4H-SiC in P63mc, Mn on Si's site, 4H polytype, charge -2, spin 5/2, on the hexagonal site of Si, about C3v symmetry, nucleus: C with 4 Si at 1.88 to 1.90 Å, 3.61 Å from the atom with the most spin, mean of 3 alike
functional: DD-PBE0 on HSE06 geometries
isotropic ¹³C hyperfine coupling constant: 0.44 MHz
dipolar ¹³C hyperfine coupling constant T (A∥ = a_iso + 2T): 0.37 MHz
atomic spin population (Voronoi partitioning): 0.006 electrons

cubic diamond (carbon), Cl(C), charge +1, spin 1, about C2v symmetry, nucleus: C with 4 C at 1.52 to 1.55 Å, 2.26 Å from the atom with the most spin, mean of 2 alike
functional: PBEsol on HSE06 geometries
isotropic ¹³C hyperfine coupling constant: 13.2 MHz
dipolar ¹³C hyperfine coupling constant T (A∥ = a_iso + 2T): 1.14 MHz
atomic spin population (Voronoi partitioning): 0.023 electrons